Computed values

* monoclinic ruthenium platinum nickel silicide RuPtNi2Si4 (space group #6), superlattice period 2 + 2: PBE volume 13.5 Å³ per atom
* tetragonal magnesium lanthanum scandium oxide MgLaScO4 (space group #129), superlattice period 2 + 2: r2SCAN mean electron mass 0.75 electron masses
* TaSbNb2C2S2 (space group Pmm2), 1 + 1 superlattice: AM05 density of states within about 0.4 eV of the Fermi level 0.318 states/eV per atom
* tetragonal sodium silver chloride NaAgCl2 (space group #123), superlattice period 3 + 3: PBE mean electron mass 0.41 electron masses
* tetragonal cadmium magnesium zinc telluride Cd2MgZnTe4 (space group #82), superlattice period 1 + 1: PBEsol density 5.297 g/cm³, mean distance to the nearest neighbour 2.699 Å, lattice constant a 6.368 Å, lattice constant c 12.75 Å, mean distance from Zn to its 4 nearest neighbours 2.638 Å, mean distance from Mg to its 4 nearest neighbours 2.779 Å
* trigonal hafnium zirconium oxide Hf3Zr3O2 (space group #149), superlattice period 2 + 2: PBE (remark: doubtful: it includes the strain energy of another functional's geometry) energy of formation -1.38 eV per atom
* A15 Mo3Pt (space group Pm-3n): SCAN (remark: doubtful: it includes the strain energy of another functional's geometry) energy of formation -0.16 eV per atom
* monoclinic AlGaO8P2 (space group #5), superlattice period 2 + 2: r2SCAN hole mass (harmonic mean over directions) 3.008 m_e
* InGaSb2 (space group P3m1), 1 + 1 superlattice: PBEsol energy of formation -0.07 eV per atom
* HfZrV4 (space group Pmma), 2 + 2 superlattice: PBEsol (remark: doubtful: it relaxed to a cell whose proportions differ from the given one's by over 8%) energy of formation 0.03 eV per atom
* hexagonal C3HfSi2 (space group #186): PBEsol mean electron mass 0.66 electron masses
* orthorhombic AlAs2Ga2InN2 (space group #25), superlattice period 2 + 2: PBEsol computed band gap 0.00 eV
* tetragonal titanium vanadium oxide TiVO4 (space group #113), superlattice period 2 + 2: PBE net moment 0.17 μB per atom
* rock-salt AgCl (space group Fm-3m): r2SCAN computed band gap 1.48 eV [experimental value: band gap 3.28 eV]
* HfZrO4 (space group Pmma), 2 + 2 superlattice: PBEsol mean electron mass 0.66 electron masses
* Pt2SeTe, sheet: PBE+D3(BJ) density of states within about 0.2 eV of the Fermi level 0.603 states/eV per atom